Ni5SnSb (space group P4/mmm); r²SCAN; volume per atom 13.9 A^3/atom
FeCo2Ir2ZnGa2 (space group P4mm, No. 99); rVV10; total magnetic moment per atom 0.58 μB per atom
TaRhCoZn (space group I-4m2, No. 119); RPA@r2SCAN; heat of formation -0.38 eV/atom
Mg2MnSe3 (space group Imm2), at 2 GPa; GGA-PBEsol; maximum first-shell Mn–neighbour separation r_max 2.488 Å; relative volume variation -3.594 %